DFT results

Compound; Space group; System; Method; Remark; Result; measured
As3Ga3N4Sb2; P3m1; at 1 GPa; r2SCAN+rVV10; -; relative change in volume ΔV/V0 -2.271 %; -
LiH2AlCO5; Imma; -; MACE-MPA-0 (machine-learned potential); -; compression modulus 74 GPa; -
2H-gallium arsenide; -; [0001] axis strained uniaxially by +2.4%; PBEsol; -; mean transverse strain ε_trans -0.361 %; -
PbZn2SSe2; P-3m1; -; r2SCAN; -; volume 21.0 Å3/atom; -
SrCoOSe; Cmcm; -; SevenNet-l3i5 (machine-learned potential); -; volume 19.0 Å3/atom; -
CoPt2Fe; P4/mmm; -; PBE; -; "mass density 15.21 g/cc; avg. NN distance rNN 2.683 Å; length of lattice vector a 3.828 Å; c lattice constant 3.762 Å; average distance from the Pt site to its 12 nearest neighbors 2.691 Å"; -
PtFeNi6; Fm-3m; -1.5% biaxial strain in the (001) plane; PBEsol; -; magnetic moment 0.86 μ_B/atom; -
iron monosilicide; Fm-3m; -; PBE; "not the ground state; doubtful: it includes the strain energy of another functional's geometry"; heat of formation 0.28 eV per atom; FeSi (P213): formation enthalpy = -19 kcal/mol (298 K)